Computed values

Ir7W [Fm-3m, no. 225]
functional: r2SCAN
magnetic moment: 0.00 μB per atom

Zn8TaZr3 [R3m, no. 160]
functional: r2SCAN
magnetic moment: 0.00 μB per atom

rhombohedral cadmium metastannate
functional: r2SCAN
magnetic moment: 0.00 μB per atom

SrLiP [P6_3/mmc, no. 194]
functional: r2SCAN
magnetic moment: 0.00 μB per atom

LaGeSbO6 [P312, no. 149]
functional: r2SCAN
magnetic moment: 0.00 μB per atom

C4O2S4 [P21/c]
functional: r2SCAN+rVV10
magnetic moment: 0.00 μB per atom

fluorite-type scandium dihydride [Fm-3m, no. 225]
functional: r2SCAN
magnetic moment: 0.00 μB per atom

rock-salt thulium nitride
functional: r2SCAN
remark: 4f moments left out
magnetic moment: 0.00 μB per atom

GaNi6Ta [P4/mmm, no. 123]
functional: r2SCAN
magnetic moment: 0.00 μB per atom

Ba2S3 [I4_1md, no. 109]
functional: r2SCAN+rVV10
magnetic moment: 0.00 μB per atom

RbBi2Br7 [P-1]
functional: r2SCAN+rVV10
magnetic moment: 0.00 μB per atom

AsPO5 [P212121]
functional: HSE06
magnetic moment: 0.00 μB per atom

NiTh3Si2 [Pnma, no. 62]
functional: r2SCAN
magnetic moment: 0.00 μB per atom

SbPO2F6 [P-1, no. 2]
functional: r2SCAN+rVV10
magnetic moment: 0.00 μB per atom

Ta5Ge [Cmmm, no. 65]
functional: r2SCAN
magnetic moment: 0.00 μB per atom

orthorhombic calcium zirconate
functional: r2SCAN+rVV10
magnetic moment: 0.00 μB per atom